Ta2RuNi5 in Cmmm by hybrid DFT (HSE06) → calculated bandgap energy 0.00 eV
HfZrBiSb, (11-20) film, about 10 Å thick, with As for the outermost Bi by DFT (r2SCAN) → calculated bandgap energy 0.00 eV
Ti4Fe5Al in P4/mmm by HSE12 → calculated bandgap energy 0.00 eV
Ru5Pt4(100) slab in I4/mmm, 8.1 Å film by hybrid DFT (HSE06) → calculated bandgap energy 0.00 eV
Ca5Ag(010) slab in C2/m, 7.7 Å film by hybrid DFT (HSE06) → calculated bandgap energy 0.00 eV
cesium borohydride (CsBH4) in F-43m, (001) surface, 14.4 Å film by hybrid DFT (HSE06) → calculated bandgap energy 6.67 eV
MgIr8(110) slab in I4/mmm, 11.5 Å film by hybrid DFT (HSE06) → calculated bandgap energy 0.00 eV
ordered LaCo2Si0.5Ge0.5N in Amm2 by DFT (r2SCAN) → calculated bandgap energy 0.00 eV